DFT results

F-43m ZnTe containing 2.8×10²⁰ cm⁻³ of In_Zn defects (1.56% of Zn sites), periodic array of neutral dopants, at the undoped r2SCAN+rVV10 lattice, no spin-orbit coupling by r2SCAN (remark: not checked against measurements; its carriers are neither clearly free nor bound) → magnetic moment per dopant 0.91 μB, magnetic moment on In 0.25 μB, magnetic moment on In's neighbors 0.39 μB
Mo_Mg-doped MgZnO2 (Pmc21) at 6.25% site fraction, 1.3×10²¹ Mo/cm³, ordered alloy, periodic array of neutral dopants, at the undoped r2SCAN lattice, site symmetry 1, no spin-orbit coupling by LAK on r2SCAN geometries (remark: not checked against measurements; another form is close in energy, and other methods may prefer it) → magnetic moment per dopant 3.02 μB, magnetic moment on Mo 2.38 μB, magnetic moment on Mo's neighbors 0.26 μB
InGaZnO4 (R3m) with Re on 11.1% of the In sites (1.4×10²¹ cm⁻³), crystal with Ga and Zn in separate layers, periodic array of neutral dopants, at the undoped r2SCAN lattice, no spin-orbit coupling by r2SCAN (remark: not checked against measurements) → magnetic moment per dopant 2.98 μB, magnetic moment on Re 2.40 μB, magnetic moment on Re's neighbors 0.15 μB
3C-SiC (F-43m) with Cd on 1.56% of the Si sites (7.6×10²⁰ cm⁻³), periodic array of neutral dopants, at the undoped r2SCAN lattice, no spin-orbit coupling by r2SCAN (remark: not checked against measurements) → magnetic moment per dopant 2 μB, magnetic moment on Cd 0.19 μB, magnetic moment on Cd's neighbors 0.67 μB
F-43m AlP containing 7.6×10²⁰ cm⁻³ of Ge_Al defects (3.12% of Al sites), periodic array of neutral dopants, at the undoped r2SCAN lattice, no spin-orbit coupling by LAK on r2SCAN geometries (remark: not checked against measurements; dopant states pin the Fermi level, so the carrier count is an estimate) → magnetic moment per dopant 0.66 μB, magnetic moment on Ge 0.12 μB, magnetic moment on Ge's neighbors 0.14 μB
substitutionally Si-doped InAlP2 (P-4m2, 1.56% of P sites, 3.4×10²⁰ cm⁻³), ordered alloy, periodic array of neutral dopants, at the undoped r2SCAN lattice, no spin-orbit coupling by r2SCAN (remark: not checked against measurements) → magnetic moment per dopant 0.98 μB, magnetic moment on Si 0.13 μB, magnetic moment on Si's neighbors 0.10 μB
ZnO:Tl (P63mc, [Tl] = 2.6×10²¹ cm⁻³, 6.25% of Zn sites), periodically repeated neutral dopants, lattice constants fixed at the undoped r2SCAN values, no SOC by HSE06 on r2SCAN geometries (remark: not checked against measurements; unreliable, as the coarse k-mesh may polarize the carriers falsely; its carriers are neither clearly free nor bound) → magnetic moment per dopant 0.78 μB, magnetic moment on Tl 0.20 μB, magnetic moment on Tl's neighbors 0.38 μB
F-43m CdTe containing 4.5×10²⁰ cm⁻³ of Cu_Cd defects (3.12% of Cd sites), periodic array of neutral dopants, at the undoped r2SCAN+rVV10 lattice, no spin-orbit coupling by TASK on r2SCAN geometries (remark: not checked against measurements) → magnetic moment per dopant 0.54 μB, magnetic moment on Cu 0.13 μB, magnetic moment on Cu's neighbors 0.15 μB